First-principles data

CH2C(O)CHC(CH)O* dissociation to CH2C(O)CHC(C)O* + H* at the (10-11) surface of ruthenium
functional: optB88-vdW//rev-vdW-DF2
remark: the same calculation in rev-vdW-DF2 missed its lab check
activation barrier from the adsorbed reactant: 0.49 eV

gaseous PH2(SMe)
functional: PBE0-D3(BJ)
dipole moment: 2.06 D
HOMO energy: -6.97 eV
calculated HOMO-LUMO gap: 6.59 eV
zero-point energy: 148.9 kJ/mol
standard entropy at 298 K: 300 J/(mol K)
harmonic wavenumber of the strongest infrared band: 2370 cm-1

β-Si3N4(0001) surface terminated with 6.0 Si-H and 6.0 NH groups per nm², reaction BuSH → SBu* + H* (by S-H scission, opening one of the surface's Si-N bonds; BuSH = butanethiol), surface cell area 1.50 nm²
functional: r2SCAN+rVV10
remark: not checked against measurements
reaction energy (from the separated reactants to the adsorbed products): 0.52 eV

gaseous RhO⁺, cation of: rhodium monoxide
functional: ωB97M-V//ωB97X-D3(BJ)
ground-state spin multiplicity: 3

an isolated pair of neutral Xe and Hg atoms, lowest electronic state found, relative to the separate atoms
functional: scalar-relativistic PBE0
remark: not checked against measurements
interaction energy (0.4 Å apart): 9117.9 eV
interaction energy (0.45 Å apart): 6396.1 eV
interaction energy (0.5 Å apart): 4646.5 eV
interaction energy (0.6 Å apart): 2610.3 eV
interaction energy (0.7 Å apart): 1519.5 eV
interaction energy (0.8 Å apart): 925.7 eV

scission of CHNH* into CNH* and H* on the (100) face of the δ phase of Ni2Si terminated by Ni (axes b < a < c)
functional: optB88-vdW//rev-vdW-DF2
remark: the same calculation in rev-vdW-DF2 missed its lab check
activation barrier from the adsorbed reactant: 1.10 eV

orthorhombic titanium disilicide in No. 70, Zn diffusing interstitially, cell setting with a < b < c
functional: optB86b-vdW on r2SCAN geometries
remark: not checked against measurements
migration barrier (along [110]): 0.48 eV
migration barrier (in all three dimensions): 0.83 eV
solution energy at the highest saddle (against bulk Zn): 3.21 eV

hexagonal tantalum disilicide(10-11) surface in No. 181, outer planes as cut: Ta/TaSi/Si/Si at depths of 0.0/0.6/1.1/1.7 Å
functional: r2SCAN+rVV10//rev-vdW-DF2
remark: not checked against measurements
work function: 3.79 eV
experiment: TaSi2 (P6222): work function = 4.71 eV (298 K)

monoclinic hafnium oxide, Cr_Hf defect, charge -2, spin 2, about C1 symmetry, nucleus: Cr with 4 O at 1.98 to 2.13 Å, part of the defect and with the most spin
functional: r2SCAN on HSE06 geometries
net spin on the atom (in its Voronoi cell): 3.668 electrons

amorphous SiO2 with 4.1 Si-CH3 groups/nm², C atom (in a molecule with no bond to the surface; bonded to 2 C and S) of intact adsorbed PhSH, coverage = 0.69/nm2
functional: HSE06 ΔSCF on r2SCAN+rVV10 geometries
remark: its lab check passed, but had no case like this; one small patch, and a learned potential made the glass
core-level C 1s binding energy (from the vacuum level of the adsorbate-free surface, calibrated to one measured line): 290.15 eV

rhombohedral indium gallium zinc oxide in No. 160, Er_Zn defect, ordered cell, defect charge +1, defect density 1e20 cm⁻³, scattering by free carriers not included
functional: HSE06 (partly with r2SCAN force constants) + T-matrix and Boltzmann transport
remark: the same calculation in r2SCAN missed its lab check on dopants that give free carriers; the defect's scattering is probably a little low; the real, disordered material conducts heat much less well
lattice thermal conductivity at 300 K (perpendicular to c): 20.4 W/(m K)
lattice thermal conductivity at 300 K (along c): 15.4 W/(m K)

gaseous GeBr, name: bromogermylidyne radical
functional: binary-encounter-Bethe (BEB) theory on Hartree-Fock orbitals with an ωB97M-V threshold
remark: not checked against measurements
total electron-impact ionization cross section at 50 eV: 8.31 Å²
total electron-impact ionization cross section at 70 eV: 8.11 Å²
total electron-impact ionization cross section at 100 eV: 7.36 Å²
total electron-impact ionization cross section at 200 eV: 5.30 Å²
total electron-impact ionization cross section at 500 eV: 2.88 Å²
total electron-impact ionization cross section at 1000 eV: 1.69 Å²

V_O in a-In-Ga-Zn-O (In:Ga:Zn = 4:1:1), number of atoms: 174, sample index: 7
functional: r2SCAN + transition-state theory
remark: a learned potential made the glass; not checked against measurements
activation energy of the defect's diffusivity (charge +2, 100 to 400 °C): 1.41 eV
log10 of the diffusivity's Arrhenius prefactor in cm²/s (charge +2, 100 to 400 °C): -2.3

an isolated pair of neutral Be and Hg atoms, lowest electronic state found, relative to the separate atoms
functional: scalar-relativistic Hartree-Fock
remark: not checked against measurements
interaction energy (0.45 Å apart): 722.9 eV
interaction energy (0.5 Å apart): 534.5 eV
interaction energy (0.6 Å apart): 311.4 eV
interaction energy (0.7 Å apart): 191.7 eV
interaction energy (0.8 Å apart): 119.5 eV
interaction energy (0.9 Å apart): 75.05 eV

amorphous oxide of In and Ga in the atomic ratio 2:1, In atom (neighbours O at 2.06, 2.18, 2.21, 2.34 and 2.52 Å; H at 1.76 Å; nearest metal Ga at 3.25 Å; 1.76 Å from the defect) at interstitial H (charge -1; as H on metal; nearest metals In at 1.8 Å, In at 2.2 Å, Ga at 2.3 Å, In at 2.6 Å and Ga at 3.5 Å)
functional: r2SCAN ΔSCF
remark: not checked against measurements; a learned potential made the glass; usually not the lowest form at this charge; without the cell's charged background, about 0.2 eV higher per unit of positive charge
core-level In 3d binding-energy shift (relative to its element's mean in the defect-free film): -0.06 eV

bare (-111)-oriented monoclinic ZrO2 surface, ordered monolayer of the phosphonic acid C2H7O3P (R-PO(OH)2 → RPO3H* + H*, R = ethyl, H* on a surface anion)
functional: r2SCAN+rVV10 on rev-vdW-DF2 geometries
remark: not checked against measurements; a small difference, which magnifies errors; at one density or more, a proton has passed between the heads, so the equation gives their average form; at one density or more, protons moved, so the layer isn't quite the equation's product
reaction energy per added molecule (on going from 2.25 to 4.51 per nm², negative if favourable): -2.1 eV

gas-phase dissociative ionization e⁻ + SiF3(NHtBu) → SiF3 + NHtBu⁺ (rearranged) + 2 e⁻
functional: r2SCAN-D4//ωB97X-D3(BJ)
remark: not checked against measurements
thermochemical threshold energy at 0 K: 9.59 eV

amorphous indium gallium zinc oxide with an atomic ratio of In:Ga:Zn = 2:1:1, O atom (bonded to 2 In and 1 Ga; 3.86 Å from the defect) at interstitial H (charge +1; as a hydroxyl; nearest metals Ga at 2.3 Å, Zn at 2.5 Å, In at 2.7 Å, Ga at 2.7 Å and Zn at 2.8 Å)
functional: DFT-r2SCAN
remark: not checked against measurements; a learned potential made the glass; without the cell's charged background, about 0.2 eV higher per unit of positive charge; with the core hole its sign may differ
initial-state O 1s binding-energy shift (relative to its element's mean in the defect-free film): 0.36 eV
initial-state O 1s binding-energy shift (relative to the same atom without the defect): 0.33 eV

dissociation step *CCHCHCCHC(C)O → *CCHCHCCHCO + *C on the (211) facet of Rh
functional: harmonic transition-state theory on optB88-vdW//rev-vdW-DF2
remark: the same calculation in rev-vdW-DF2 missed its lab check on barriers
log10 of the forward rate constant in s⁻¹ (200 °C): 6.3
log10 of the forward rate constant in s⁻¹ (300 °C): 7.6
log10 of the forward rate constant in s⁻¹ (400 °C): 8.5
log10 of the backward rate constant in s⁻¹ (300 °C, per site at unit coverages): 0.5

the gas-phase reaction [Zn(CF3)2]2 → 2 Zn(CF3)2
functional: a collision-limit estimate on r2SCAN-D4//PBE0-D3(BJ)
remark: not checked against measurements; the dimer is a loose pair; at the collision or kT/h limit
log10 of an upper bound on the high-pressure rate constant in s⁻¹ (300 °C): 13.1

amorphous oxide of In and Zn in the atomic ratio 2:1, O atom (bonded to 3 In; 3.79 Å from the defect) at interstitial H (charge -1; as a hydroxyl; nearest metals Zn at 2.3 Å, Zn at 2.5 Å, In at 2.7 Å, In at 2.9 Å and In at 2.9 Å)
functional: DFT-r2SCAN
remark: such values missed their lab check; a learned potential made the glass; it may ionize in a larger cell; metals trap two of the electrons, and in HSE06 such forms are almost never as stable as charge +1; includes a lasting rearrangement of the glass
quadrupole coupling C_Q of ¹⁷O: 3.96 MHz
field-gradient asymmetry η: 0.60

alpha-GeSe in Pnma, H on Se's site
functional: DFT-HSE06
remark: this method missed its lab check
transition level above valence band (+1/-1): 0.77 eV
transition level below conduction band (+1/-1): 0.60 eV

aqueous cleavage of the Ti-N bond of Ti(OOH)(OH)2-NHTi(OH)3 (a cluster model of titanium nitride in peroxide) by HCl, reactants plus 3 explicit H2O, preformed etchant complex conc. 1 M, incoming group attaches to the metal first
functional: ωB97M-V/SMD//B3LYP-D4
remark: this method missed its lab check; includes the metal's uptake of water; the metal may hold too few waters; forms with a further bridge, which can be much lower, were left out
Gibbs energy of the reactant complex relative to the separated reactants (25 °C): -17.5 kJ/mol
Gibbs energy of the first transition state relative to the separated reactants (Ti-Cl forms, 25 °C): 11.4 kJ/mol
Gibbs energy of the intermediate relative to the separated reactants (with the bond whole and a new group other than water on the metal, 25 °C): -30.3 kJ/mol
Gibbs energy of the second transition state relative to the separated reactants (Ti-N breaks, 25 °C): 7.5 kJ/mol
Gibbs energy of the product complex relative to the separated reactants (25 °C): -61.8 kJ/mol

gaseous ZnClBr, name: bromochlorozinc
functional: ωB97M-V//ωB97X-D3(BJ)
change in the cation's energy on relaxing from the neutral's geometry: -0.12 eV
change in the anion's energy on relaxing from the neutral's geometry: -0.90 eV

diamond cubic Si in Fd-3m, Fe on Si's site, charge -1, 1 unpaired electron, no free-carrier scattering, 1e20 defects/cm³
functional: r2SCAN + T-matrix and Boltzmann transport
remark: this method missed its lab check on dopants that give free carriers; leaves out scattering by the defect's spin or reorientation; rough, as its electronic state depends on the k-points
mean phonon-defect scattering rate from the force-constant change alone (1 THz): 39 ns⁻¹
mean phonon-defect scattering rate from the force-constant change alone (1.5 THz): 1300 ns⁻¹
mean phonon-defect scattering rate from the force-constant change alone (2 THz): 160 ns⁻¹
mean phonon-defect scattering rate from the force-constant change alone (3 THz): 60 ns⁻¹
mean phonon-defect scattering rate from the force-constant change alone (4 THz): 87 ns⁻¹
mean phonon-defect scattering rate from the force-constant change alone (6 THz): 93 ns⁻¹

orthorhombic antipolar Hf0.5Zr0.5O2 (space group No. 61, Pbca) containing scandium on 6.25% of its cation sites and charge-balancing oxygen vacancies on 1.56% of its O sites, zero pressure, one Hf15Zr15Sc2O63 SQS
functional: r2SCAN+rVV10
remark: not checked against measurements
shortest edge of the pseudocubic cell: 5.013 Å
middle edge of the pseudocubic cell: 5.077 Å
longest edge of the pseudocubic cell: 5.232 Å

Si0.5Ge0.5(100)-(2×1):Cl surface (one Cl on each dimer atom) with 1.6 O per nm² then adsorbed, 1.23 nm² supercell
functional: r2SCAN+rVV10
remark: a rebuilt layer, which a real surface needn't reach; from a provisional projection; one random arrangement of the alloy
mean ICOHP of the intact back bonds to Ge, Si before the modification (surface Si bonded to 1 O of the added atoms): -5.35 eV
mean ICOHP of the intact back bonds to Ge, Si after the modification (surface Si bonded to 1 O of the added atoms): -5.50 eV

WO(CH3)F3* + H* → WOF3* + CH4* on W(110)
functional: harmonic transition-state theory on r2SCAN+rVV10//rev-vdW-DF2
remark: the same calculation in rev-vdW-DF2 missed its lab check on barriers
log10 of the forward rate constant in s⁻¹ (200 °C, per site at unit coverages): -1.1
log10 of the forward rate constant in s⁻¹ (300 °C, per site at unit coverages): 1.5
log10 of the forward rate constant in s⁻¹ (400 °C, per site at unit coverages): 3.4
log10 of the backward rate constant in s⁻¹ (300 °C, per site at unit coverages): -1.0

amorphous indium gallium zinc oxide with an atomic ratio of In:Ga:Zn = 1:2:1, In atom (bonded to 6 O; 3.46 Å from the defect) at an O vacancy (charge 0; the missing O was bonded to 1 Ga and 3 Zn; nearest metals Zn at 1.5 Å, Zn at 1.6 Å, Zn at 1.6 Å, Ga at 2.7 Å and In at 3.5 Å)
functional: LAK on r2SCAN geometries
remark: such values missed their lab check, which had only other elements; a learned potential made the glass; the sign means little, as η is near 1
quadrupole coupling C_Q of ¹¹⁵In: -96 MHz

Al(acac)I* → Al(acac)* + I* on the Al/Sc-terminated Al3Sc(111) surface, acac: acetylacetonate
functional: harmonic transition-state theory on rev-vdW-DF2
remark: this method missed its lab check on barriers
log10 of the forward rate constant in s⁻¹ (200 °C): 10.1
log10 of the forward rate constant in s⁻¹ (300 °C): 10.8
log10 of the forward rate constant in s⁻¹ (400 °C): 11.2
log10 of the backward rate constant in s⁻¹ (300 °C, per site at unit coverages): 10.7

gas-phase dissociative electron attachment e⁻ + Al(allyl)Me2 → AlMe2⁻ + allyl
functional: B2GP-PLYP-D3(BJ)//ωB97X-D3(BJ)
remark: not checked against measurements
thermochemical threshold energy at 0 K: 2.08 eV

gaseous PtF5⁻, anion of: platinum pentafluoride
functional: ωB97M-V//ωB97X-D3(BJ)
ground-state spin multiplicity: 1